Simulation summary

Formula; Symmetry; System; Functional; Remark; Formation energy E_f [eV]
rhombohedral Cl6Na2SnSr; R3; neutral point defect Sr_Na (site 1 of 2), vs. pure elements, 30 atoms/cell; r2SCAN+rVV10; doubtful: it includes the strain energy of another functional's geometry; -1.01
orthorhombic Hf2IrO8W; Cmm2; neutral point defect W_Hf (site 1 of 2), vs. pure elements, 24 atoms/cell; r2SCAN; doubtful; 5.95
hexagonal C2Mo3N2Nb; P-6m2; neutral point defect V_C, vs. pure elements, 32 atoms/cell; r2SCAN+D3(BJ); -; 1.92
triclinic Bi2S3; P-1; neutral point defect V_S (2-fold site), 30-atom simulation cell, Bi-rich chemical potentials; r2SCAN; -; 0.96